First-principles data

According to transition-state theory on r2SCAN+rVV10 (no better than guessing on published processes), the initial uptake of HfCl4 after the inhibitor trimethoxy(propyl)silane (100 Pa; a full layer wherever it stays) on bare C54-TiSi<sub>2</sub>(001) vs. a-SiO<sub>2</sub> (4.1 OH/nm²) (p<sub>precursor</sub> = 10 Pa) (remark: this method missed its lab check on sticking probabilities; first steps on ideal surfaces, not a film's selectivity; one patch of a glass that a learned potential made; the slab has a lower form; this approach missed its lab check on selectivity; uptake on TiSi2(001) is rough) has a log10 of the uptake rate on TiSi2(001) over that on SiO2 (150 °C) of 0.0, a log10 of the uptake rate on TiSi2(001) over that on SiO2 (250 °C) of 0.0 and a log10 of the uptake rate on TiSi2(001) over that on SiO2 (350 °C) of 0.0.